Simulation summary

Hf2Pd3Au4 [C2/m] was studied in r²SCAN+D3(BJ)-ATM (remark: doubtful: it includes the strain energy of another functional's geometry), where its formation energy equals -0.63 eV/atom.
tetragonal Sc2Ni9Ga [P4/mmm] ((001) in-plane biaxial strain of +1.2%) was studied in DFT (r2SCAN) (remark: doubtful), where its energy relative to the unstrained cell equals 2.081 meV/atom and its mean in-plane stress, positive in tension equals 2.291 GPa.